DFT results

[r2SCAN+rVV10//rev-vdW-DF2] loss of one I atom from adsorbed SiBrI2 to the surface, forming SiBrI* and I*, on Si-terminated Mo3Si(110) (remark: not checked against measurements): surface reaction energy ΔE, each adsorbate in its own cell = 0.02 eV
[optB88-vdW//rev-vdW-DF2] the reaction CHC(O)CCO* → CHC(C)O* + CO* on Ir(211) (remark: not checked against measurements): surface reaction energy ΔE, each adsorbate in its own cell = -1.75 eV
[r2SCAN+rVV10] clean Ru(0001), reaction SiH3(NiPr2) → SiH2(NiPr2)* + H* (SiH3(NiPr2) = (diisopropylamino)silane) at a full inhibitor layer of aniline (bound by aniline → C6H6N* + ½ H2; 1.9 per nm²), less one molecule per cell,, in-plane cell area 1.57 nm² (remark: not checked against measurements; other bonds change too): reaction energy to the adsorbed products, relative to the separated reactants = -4.50 eV
[RPBE//rev-vdW-DF2] CH3C(O)CHC(CH2)O* + O* → CH2C(O)CHC(CH2)O* + OH* step on the (111) surface of Rh (remark: not checked against measurements): surface reaction energy ΔE, each adsorbate in its own cell = 0.18 eV
[optB88-vdW//rev-vdW-DF2] the reaction TiF* → Ti* + F* on Al-terminated γ-TiAl(110) (remark: this method puts whole depositions too far uphill): surface reaction energy ΔE, each adsorbate in its own cell = 0.73 eV
[r2SCAN+rVV10//rev-vdW-DF2] SiH3Cl* → SiH3* + Cl* on Mo(110) (remark: not checked against measurements): surface reaction energy ΔE, each adsorbate in its own cell = -1.03 eV
[HSE06-D3(BJ)//r2SCAN+rVV10] amorphous TiO2 with 4.1 OH per nm², reaction O-H* + TiCl4 → O-TiCl3* + HCl, 1.46 nm² cell (remark: not checked against measurements; one patch of a glass that a learned potential made): reaction energy to the adsorbed products, relative to the separated reactants = -1.52 eV, ΔEr for non-interacting reactants going to non-interacting products = -1.06 eV, desorption energy of the gaseous by-product = 0.46 eV
[HSE06-D3(BJ)//r2SCAN+rVV10] amorphous Al2O3 with 7.2 OH per nm², reaction [C2H3O2]* + MoCp2H2 → H* + [C2H3O2]MoH(C5H5)2* (MoCp2H2 = bis(cyclopentadienyl)dihydridomolybdenum) at a full inhibitor layer of acetic acid (bound by AcOH + OH* → C2H3O2* + H2O; 5.4 per nm²), 1.11 nm² cell (remark: not checked against measurements; one patch of a glass that a learned potential made; other bonds change too; the reference layer relaxed to a lower form; the slab has a lower form): reaction energy to the adsorbed products, relative to the separated reactants = 1.42 eV
[HSE06-D3(BJ)//r2SCAN+rVV10] bare GaN(0001)-2×2 surface with Ga adatoms, reaction Al(CH3)3(g) → Al(CH3)2* + CH3* (dissociative adsorption; Al(CH3)2 goes to the Ga rest atom and CH3 to the Ga adatom) at an adatom and the nearest rest atom (bare Ga and bare Ga), in-plane supercell area 1.05 nm² (remark: not checked against measurements): reaction energy relative to the separated reactants = -2.33 eV
[r2SCAN+rVV10] TiN (100), bare, reaction [C6H18NSi2]* + MoO2Cl2 → Cl* + [C6H18NSi2]MoO2Cl* at a full inhibitor layer of hexamethyldisilazane (bound by SiMe3(NHSiMe3) → Si2C6H18N* + ½ H2; 1.7 per nm²), in-plane cell area 1.78 nm² (remark: not checked against measurements; in the adsorbed product the ligand only bridges to the surface; its electronic state is in doubt): reaction energy to the adsorbed products, relative to the separated reactants = -2.90 eV
[optB88-vdW//rev-vdW-DF2] reaction Ti(cyclo[CCHCHCHCHCH])* → Ti* + cyclo[CCHCHCHCHCH]* on Si-terminated C49-TiSi2(021) (axes a < c < b) (remark: this method puts whole depositions too far uphill): surface reaction energy ΔE, each adsorbate in its own cell = 0.86 eV
[RPBE//rev-vdW-DF2] WOF* → WF* + O* on W(110) (remark: this method puts whole depositions too far uphill): surface reaction energy ΔE, each adsorbate in its own cell = -0.06 eV
[rev-vdW-DF2] Al(CH3CH(CH2)CH3)2(Me-amd)* → Al(CH3CH(CH2)CH3)2* + Me-amd* on the Al/Ir-terminated IrAl(110) surface, Me-amd: N,N'-dimethylacetamidinate (remark: this method puts whole depositions too far uphill): surface reaction energy ΔE, each adsorbate in its own cell = -0.19 eV
[ωB97M-V//r2SCAN+rVV10] a-HfO2 with an OH site density of 6.7 sites/nm², reaction OH* + BuSH → SBu* + H2O (BuSH = butanethiol), in-plane cell area 1.19 nm² (remark: not checked against measurements; one patch of a glass that a learned potential made): reaction energy to the adsorbed products, relative to the separated reactants = -0.56 eV, ΔEr for non-interacting reactants going to non-interacting products = 0.88 eV, desorption energy of the gaseous by-product = 1.43 eV
[r2SCAN+rVV10//rev-vdW-DF2] the reaction TiCpCl3* + Al(CH3)2Cl* → TiCpCl2* + Al(CH3)2Cl2* on Al-terminated Al3Ti(110) (remark: this method puts whole depositions too far uphill; may include the slab's own magnetism; an adsorbate has partly split): surface reaction energy ΔE, each adsorbate in its own cell = -1.00 eV
[RPBE//r2SCAN+rVV10] (10-10) face of AlN with all outermost Al singly NH2-terminated and all outermost N singly H-terminated, reaction N-AlMe2* + N → N-AlMe(CH2)* + NH (hydrogen abstraction by a radical; following N-H* + AlMe3 → N-AlMe2* + CH4; the grafted Al is bonded to one N and one NH2 of the surface), A_cell = 0.93 nm² (remark: not checked against measurements): final-state energy with the by-product desorbed, referenced to the isolated reactants = 0.47 eV, reaction energy from isolated reactants to adsorbed products (before desorption) = 0.52 eV, desorption energy of the gas-phase product = -0.05 eV